Simulation summary

ωB97M-V/SMD//B3LYP-D4 with 12 explicit outer waters plus a DLPNO-CCSD(T) correction found without them gives the aqueous equilibrium [Zn(CH2N5)(H2O)5]⁺ ⇌ [Zn(CH2N5)(OH)(H2O)2] + 2 H2O + H⁺ (ligand, in any protonation state: 5-aminotetrazolate) (remark: the same calculation in ωB97M-V/SMD missed its lab check; the method's mean absolute error on like measurements is 1.9 log units) an ionisation constant pKa at 25 °C of 5.7.

r2SCAN meta-GGA gives a freestanding 0.48 nm (0001) film of MoP (P-6m2) (3 atomic layers, both faces Mo-terminated) an optimized spacing between layers 1 and 2, counted from the top surface of 1.458 Å and an optimized spacing between layers 2 and 3, counted from the top surface of 1.458 Å.

r2SCAN meta-GGA gives an O atom (bonded to 3 Ga; 3.20 Å from the defect) at an O vacancy (charge +2; the missing O was bonded to 2 In, 1 Ga and 1 Zn; nearest metals In at 2.4 Å, In at 2.5 Å, Zn at 2.5 Å, Ga at 2.9 Å and Ga at 3.4 Å) in a-InGaZnO4 (cooling rate 3 K/ps) (remark: such values missed their lab check; a learned potential made the glass) a ¹⁷O quadrupole coupling constant (C_Q) of 6.09 MHz and a η (EFG) of 0.42.

PBEsol ΔSCF on r²SCAN+rVV10 geometries predicts that an O atom (in O3Ru; bonded to Ru) of the adsorbed product of the step RuO4 → RuO3* + O* on clean Pt(111) (coverage 0.94 per nm²) (remark: not checked against measurements; the program warned about the relaxation's electronic state; the product may have lower forms) has a chemical shift of the oxygen 1s binding energy relative to oxygen bonded to ruthenium in RuO4 vapour, corrected by adding the work function of the adsorbate-free surface of -4.03 eV.

HSE06 hybrid DFT predicts that the tetragonal P42/nmc phase of Hf0.5Zr0.5O2 with Al (3.12% of cation sites) and Y (3.12% of cation sites), charge-balanced by vacancies on 1.56% of the O sublattice (stress-free, one quasi-random Hf15Zr15AlYO63 cell) (remark: not checked against measurements; the tetragonal cell is distorted, and is tetragonal only on average) has a shortest axis of the pseudocubic unit cell of 5.076 Å, a pseudocubic lattice parameter bpc, with apc ≤ bpc ≤ cpc of 5.079 Å and a long-axis lattice parameter of the pseudocubic cell of 5.191 Å.

transition-state theory on r²SCAN+rVV10 gives the reaction [C4H9S]* + Ru(EtCp)2 → EtCp* + [C4H9S]Ru(EtCp) (Ru(EtCp)2 = bis(ethylcyclopentadienyl)ruthenium) at a full inhibitor layer of butanethiol (bound by BuSH → C4H9S* + ½ H2; 6.1 per nm²), less one molecule per cell, on clean Co(0001) (1.47 nm² cell, gas at 10 Pa) (remark: not checked against measurements; a structure isn't fully relaxed; an inhibitor lifts off the surface, over an unknown barrier; from a constrained structure, not a true saddle; the final products' energy is unknown; with estimated vibrations) a log10(r_net / s⁻¹) per site at 150 °C, competing reactions neglected of -39.1, a log10(r_net / s⁻¹) per site at 250 °C, competing reactions neglected of -31.9 and a log10(r_net / s⁻¹) per site at 350 °C, competing reactions neglected of -26.9.

ωB97X-D3(BJ) predicts that gaseous Nb(NtBu)(OH)⁻ (quartet, anion of: (tert-butylimido)(hydroxo)niobium) (remark: a ground state's spin is unsure) has a Nb–N distance of 1.820 Å, a Nb–O distance of 2.008 Å and a bond angle ∠(N–Nb–O) of 148 deg.

r²SCAN+rVV10 gives individual Re atom on a free-standing 1H-MoS2 membrane with a hole of one Mo atom and the six S atoms bonded to it (where it lands) (remark: this method missed its lab check) a normal distance to the central plane of the 2D layer of 0.33 Å.

a mean-field microkinetic model on rev-vdW-DF2 (worse than guessing on published processes) predicts that Ru deposition on the (10-15) face of Ru via thermal ALD half-cycles of Ru(acac)3 and HCOOH (doses: 10 Pa for 2 s then 100 Pa for 10 s, with 5 s purges, acac: acetylacetonate) (remark: this model missed its lab check; every site acts as a step edge in the model; the precursor already loosens a ligand as it lands; the model has no sink for the precursor's carbon, so any that stays limits growth; self-limited growth) has a net growth per cycle of ruthenium at a deposition temperature of 300 °C of 1.9 atoms/nm² and a net growth per cycle of ruthenium at a deposition temperature of 400 °C of 2.0 atoms/nm².

ωB97M-V//ωB97X-D3(BJ) predicts that the gas-phase dissociation AlMe2Ph⁻ → AlMe2 + Ph⁻ (remark: not checked against measurements) has a reaction energy for dissociation at 0 K of 3.03 eV.

r²SCAN+rVV10 predicts that Sr-doped layered hexagonal ZnO (25% of cation sites, layers held flat) (stress-free, one quasi-random Zn36Sr12O48 cell) has a cell volume per cation of 26.29 Å3 and a lattice parameter ratio c/a of 1.333.

a collision-limit estimate on ωB97M-V//PBE0-D3(BJ) gives the gas-phase reaction Ni(tfac)2 → Ni(tfac) + tfac (tfac: trifluoroacetylacetonato) (remark: not checked against measurements; spin-contaminated; a ground state's spin is unsure) a maximum possible log10 k∞ at 200 °C, k∞ in s⁻¹ of -18.3, a maximum possible log10 k∞ at 300 °C, k∞ in s⁻¹ of -11.2 and a maximum possible log10 k∞ at 400 °C, k∞ in s⁻¹ of -6.2.

r2SCAN meta-GGA predicts that a complex of interstitial H and N replacing O (H_i–N_O) in rocksalt MgO (charge 0, C3v symmetry) has a length of the defect's H-N bond of 1.010 Å, a H...O separation between the hydrogen of the defect and the closest acceptor it points towards of 2.226 Å and a net integrated spin magnetization of 0 μB.

PBEsol ΔSCF on r²SCAN+rVV10 geometries gives a Cl atom (bonded to Al of the surface) of reacted HCl (split into Cl (on Al) and H (on O)) on Al2O3 (amorphous, bare surface) (coverage 0.90 per nm²) (remark: not checked against measurements; one small patch, and a learned potential made the glass; other products may be lower) a Cl 2p3/2 core-level shift with respect to H-bound Cl in gaseous HCl of -2.99 eV.

ωB97M-V//ωB97X-D3(BJ) gives the vapor-phase ligand metathesis of AlH(CH3)2 with AlI3 giving AlH(CH3)I and Al(CH3)I2 (remark: not checked against measurements) a ΔH_rxn at 298 K of -26.3 kJ/mol, a ΔG of reaction at 100 °C and 1 bar of -35.5 kJ/mol, a ΔG of reaction at 200 °C and 1 bar of -38.3 kJ/mol, a ΔG of reaction at 300 °C and 1 bar of -41.1 kJ/mol and a ΔG of reaction at 400 °C and 1 bar of -44.0 kJ/mol.

B2GP-PLYP-D3(BJ)//ωB97X-D3(BJ) gives the gas-phase dissociative electron attachment e⁻ + Hdmamp → CH2NMe2 + (CH3)2COH⁻ (parent molecule: 1-dimethylamino-2-methyl-2-propanol) (remark: not checked against measurements) a reaction threshold energy from thermochemistry at 0 K of 3.23 eV.

r²SCAN-D4//ωB97X-D3(BJ) predicts that the vapor-phase ligand metathesis of TiF4 with SiH2Cl2 giving TiHF3 and SiHCl2F (remark: not checked against measurements) has an enthalpic barrier at 298 K from infinitely separated reactants along the singlet reaction path of 84.0 kJ/mol.

r2SCAN meta-GGA gives near-interface regular Ga–O bond, a-Al2O3 on a-InGaZn4O7 (0.3 Å into the amorphous InGaZn4O7 from interface 1, total charge 0, reaction: Ga-O + H2 → Ga-H + H-O) (remark: one path at one site in one model; an end point may not be fully relaxed; the products have a lower arrangement; only H's modes are counted; not checked against measurements) a zero-point vibrational energy (ZPVE) correction to the forward barrier height, with H of -0.027 eV, a ZPE correction to the forward barrier (D) of -0.019 eV, a ZPE correction to the reverse activation energy (H) of -0.126 eV, a ΔZPE‡_rev (D) of -0.089 eV, a ΔZPE of reaction for H of 0.099 eV and a zero-point energy correction to the reaction energy, with deuterium of 0.070 eV.

HSE06-D3(BJ)//r²SCAN+rVV10 predicts that the reaction HfBr2* + F* + SiBr4(g) → HfBr3* + SiFBr3(g) at the added Hf atom (originally bonded to 6 F) on (100) surface of HfF4 with one extra HfF4 unit (1.52 nm² cell) (remark: not checked against measurements) has a reaction energy of the ligand's uptake of -0.25 eV.

optB88-vdW//rev-vdW-DF2 gives the reaction CH3CHCH2* → CH3CHCH* + H* on Si-terminated Mo3Si(110) (remark: not checked against measurements) a reaction energy relative to isolated adsorbed species, without coadsorbate interactions of 0.13 eV.

transition-state theory on r²SCAN+rVV10 predicts that the reaction C5H7O2* + H2O → Hacac + OH* at a full inhibitor layer of acetylacetone (enol) (bound by Hacac + OH* → C5H7O2* + H2O; 2.8 per nm²) on OH-covered Cu2O(100) (5.6 bridging OH per nm²), a model for native Cu oxide (1.43 nm² cell, gas at 10 Pa) (remark: this method missed its lab check on layers' densities and losses) has an Arrhenius activation energy for desorption of the gaseous product at 250 °C of 0.64 eV, a log10(ν_des / s⁻¹) of the gaseous product at 250 °C of 17.2 and a log10 of the rate coefficient for desorption of the gaseous product in s⁻¹ at 250 °C of 11.0.

r2SCAN meta-GGA gives Ge (Fd-3m) (in hydrostatic tension) (remark: on a coarse k-mesh that may miss the band edges) a band gap at the r2SCAN maximum stress of 0.00 eV.

r²SCAN+rVV10//rev-vdW-DF2 gives HCHO adsorbed on Si-terminated TaSi2(10-12) (remark: the same calculation in rev-vdW-DF2 missed its lab check; the surface itself rearranges) an adsorbate binding energy (negative = attractive) of -2.19 eV and a formation energy relative to CH4(g), H2O(g) and H2(g) of 0.42 eV.

LAK with a full core hole on r²SCAN geometries predicts that an O atom (neighbours Ga at 1.97 Å (which has 5 O), Zn at 2.12 Å (5 O), In at 2.19 Å (5 O), In at 2.23 Å (6 O)) in non-crystalline In–Ga–Zn oxide with [In]:[Ga]:[Zn] = 4:1:1 (defect-free, quenched sample 4, 1 eV broadening, energy scale calibrated to ZnO's measured peak) (remark: not checked against measurements; a learned potential made the glass) has an O K-edge XANES peak height (absolute cross section, peak 1 of 4) of 0.68 Mb, a X-ray absorption cross-section σ at the 2nd of 4 O K-edge peaks of 0.86 Mb, an O K-edge XAS peak height (absolute cross section, 3rd of 4 peaks) of 0.85 Mb and an O K-edge absorption cross section at the 4th of 4 peaks of 0.39 Mb.

PBEsol + Boltzmann transport with a constant mean free path predicts that Pd2Tl (Pnma) (r2SCAN structure, axes b < a < c) (remark: the same calculation in r2SCAN missed its lab check; so anisotropic that a polycrystal's value can lie far from the mean) has a 295 K ordinary Hall coeff. (low field, B along a, − for electrons, + for holes) of 0.929 ×10⁻¹⁰ m³/C, an ordinary Hall effect (OHE) coefficient in a weak b-axis magnetic field at 295 K (negative for electrons) of -2.93 ×10⁻¹⁰ m³/C, an ordinary Hall resistivity per unit field ρH/B at 295 K for weak B along c (negative for electron-like conduction) of 3.88 ×10⁻¹⁰ m³/C and a low-field ordinary Hall constant at 295 K, averaged over field directions (positive if hole-like) of 0.627 ×10⁻¹⁰ m³/C.

HSE06 ΔSCF on r²SCAN+rVV10 geometries predicts that a C atom (bonded to H and 2 C; one of 3 alike) of intact adsorbed pyridine on amorphous HfO2 surface at a coverage of 6.7 F atoms per nm² (coverage 0.84 per nm²) (remark: not checked against measurements; one small patch, and a learned potential made the glass; the surface is metastable, as it has a lower form) has a core-level C 1s binding-energy shift (relative to C bonded to H and 2 C in gaseous pyridine, 1.39 and 1.39 Å from its heavy neighbours) of 0.23 eV.

r2SCAN meta-GGA gives La,Nb co-doped antipolar orthorhombic Pbca ZrO2 with 12.5% La and 12.5% Nb on the cation sites (stress-free, one quasi-random Zr24La4Nb4O64 cell) (remark: not checked against measurements) a shortest axis of the pseudocubic unit cell of 5.109 Å, a pseudocubic lattice parameter bpc, with apc ≤ bpc ≤ cpc of 5.163 Å and a long-axis lattice parameter of the pseudocubic cell of 5.308 Å.

optB88-vdW//r²SCAN+rVV10 predicts that the reaction O-H* + MoOF4 → O-MoOF3* + HF at a full inhibitor layer of acetic acid (bound by AcOH + OH* → C2H3O2* + H2O; 3.4 per nm²) on amorphous SiO2 with 4.1 OH per nm² (1.45 nm² cell) (remark: not checked against measurements; one patch of a glass that a learned potential made; the slab has a lower form) has a ΔE‡ relative to the separated reactants of 0.77 eV, a barrier height measured from the adsorbed state of 1.86 eV, an inhibitor-induced shift in transition-state energy (inhibited minus uninhibited surface, each at its best site) of 1.31 eV, a reaction energy before product desorption, relative to the separated reactants of -0.21 eV and a ΔE, separated reactants → separated products of 0.10 eV.

RPBE gives a single Rh adatom on a bilayer of Ru adopting the in-plane lattice of Rh(111) (remark: the same calculation in r2SCAN+rVV10 missed its lab check on metal adatoms; the added element's arrangement is assumed) an adatom binding energy relative to the free atom (negative = bound) of -4.416 eV.

DFT (PBEsol) gives Pca21-phase HfO2 doped with 12.5% Y and 6.25% Si (cation-site basis) and containing 3.12% compensating O vacancies (O-site basis) (stress-free, one quasi-random Hf26Y4Si2O62 cell) (remark: the polar phase is strongly distorted) a mean static k value at fixed strain of 27.4, an εaa(0) at fixed strain, a being the long axis of 20.2, a static dielectric tensor component ε22 at constant strain of 27.5 and a static dielectric constant along the polar c axis at fixed strain of 34.4.

ωB97M-V/SMD//B3LYP-D4 with 12 explicit outer waters gives the complexation equilibrium [Cu(H2O)4]⁺ + C7H5O2⁻ ⇄ [Cu(C7H5O2)(H2O)] + 3 H2O in water (ligand, in any protonation state: benzoate) (remark: this method missed its lab check; the method's mean absolute error on like measurements is 1.8 log units) a log10 of the complex formation constant at 25 °C of 1.2 and a ΔG°_rxn(25 °C) of -6.6 kJ/mol.

optB88-vdW//r²SCAN+rVV10 predicts that the reaction N-H* + HfCp(OMe)3 → N-Hf(OMe)3* + CpH (HfCp(OMe)3 = (cyclopentadienyl)trimethoxohafnium) on AlN(0001), with NH2 on three in four of the top Al atoms and NH3 on the rest (1.00 nm² cell) (remark: r2SCAN+rVV10 missed its lab check on barriers; a lower path may exist; the polar slab has an unscreened field) has a barrier height measured from the adsorbed state of 1.78 eV and a ΔE‡ relative to the separated reactants of 0.86 eV.